Simulation summary

Compound	Theory	Remark	Result
crystalline Rh3Ta on amorphous Al2O3 with 7 O/nm² between them	r2SCAN meta-GGA	a learned potential made the glass	work function of the separated electrode 5.794 eV; work of separation with slabs frozen at the interface geometry 2.577 J/m2
Cd3Rh on amorphous Al2O3	r2SCAN meta-GGA	a learned potential made the glass	work function of the separated electrode 3.767 eV; work of separation with slabs frozen at the interface geometry 0.721 J/m2
largely disordered Mg electrode on amorphous HfO₂, with 2 O/nm² at the interface	r2SCAN meta-GGA	a learned potential made the glass	work function of the separated electrode 3.785 eV; work of separation with slabs frozen at the interface geometry 2.595 J/m2
crystalline Mo₃WN₄ electrode on amorphous ZrO₂, with 2 O/nm² at the interface	r2SCAN meta-GGA	a learned potential made the glass	work function of the separated electrode 5.002 eV; work of separation with slabs frozen at the interface geometry 3.509 J/m2
crystalline NbTaN2 on amorphous ZrO2 with 4.5 O/nm² between them	r2SCAN meta-GGA	a learned potential made the glass	work function of the separated electrode 6.362 eV
Hf₃Ti electrode on amorphous HfSiO₄	r2SCAN meta-GGA	a learned potential made the glass	work function of the separated electrode 3.452 eV; work of separation with slabs frozen at the interface geometry 3.311 J/m2
crystalline MoW on amorphous ZrO2	r2SCAN meta-GGA	a learned potential made the glass	work function of the separated electrode 4.159 eV; work of separation with slabs frozen at the interface geometry 3.220 J/m2
largely disordered AgAl on amorphous HfO2 with 7 O/nm² between them	r2SCAN meta-GGA	a learned potential made the glass	work function of the separated electrode 5.165 eV
In₃Ta electrode on amorphous HfO₂	r2SCAN meta-GGA	a learned potential made the glass	work function of the separated electrode 4.071 eV; work of separation with slabs frozen at the interface geometry 0.648 J/m2
crystalline AlMo electrode on amorphous HfO₂, with 7 O/nm² at the interface	r2SCAN meta-GGA	a learned potential made the glass	work function of the separated electrode 4.759 eV; work of separation with slabs frozen at the interface geometry 2.793 J/m2
Ta₃Ga electrode on amorphous ZrO₂	r2SCAN meta-GGA	a learned potential made the glass	work function of the separated electrode 4.088 eV; work of separation with slabs frozen at the interface geometry 2.453 J/m2
crystalline Zr₃Nb electrode on amorphous HfSiO₄	r2SCAN meta-GGA	a learned potential made the glass	work function of the separated electrode 3.856 eV; work of separation with slabs frozen at the interface geometry 3.053 J/m2